Simulation summary

Crystal, Symmetry, Method, Result
rhombohedral Ag₃BiSe₃, R3̄, r2SCAN+rVV10, bulk elastic modulus 38 GPa
SrLaMnO4, Cmcm, r2SCAN+U, average QTAIM atomic volume of Sr 15.8 Å3; average QTAIM atomic volume of La 18.3 Å3; average QTAIM atomic volume of Mn 7.4 Å3; average QTAIM atomic volume of O 13.2 Å3
orthorhombic Mo₃NiB₃, Cmcm, r²SCAN, per-atom electron population of the occupied Mo(4d) states 5.1; centre of gravity of the occupied Mo 4d states with respect to the Fermi energy -3.66 eV; per-atom electron population of the occupied Ni(3d) states 8.7; centre of gravity of the occupied Ni 3d states with respect to the Fermi energy -2.97 eV; per-atom electron population of the occupied B(2p) states 2.5; centre of gravity of the occupied B 2p states with respect to the Fermi energy -5.06 eV
Y5PdS4, C2/m, r²SCAN, C44 42.7 GPa; C55 51.6 GPa; C66 71.5 GPa; C15 -7.7 GPa; C25 -18.5 GPa; C35 20.0 GPa